Computed values

F at a subsurface interstitial site of Al-terminated θ-CuAl2(001), 4 F adatoms per cell (5.5 nm⁻²), the most weakly bound one moved to its preferred subsurface site no deeper than 2.15 Å while the rest remain adsorbed / RPBE on rescaled rev-vdW-DF2 geometries (remark: the same calculation in rev-vdW-DF2 missed its lab check on pure metals) / energy referenced to fluorine adsorbed on the surface 1.53 eV